Computed values

We ran r²SCAN+rVV10 on Sn4SrTe5 [#71] and found that its mean net atomic charge of Sr from Bader analysis is 1.45 e, its mean net atomic charge of Sn from Bader analysis is 0.71 e and its mean net atomic charge of Te from Bader analysis is -0.86 e. We ran r²SCAN+rVV10 on TeSO5 [#2] and found that its mean net atomic charge of Te from Bader analysis is 2.61 e, its mean net atomic charge of S from Bader analysis is 4.05 e and its mean net atomic charge of O from Bader analysis is -1.33 e.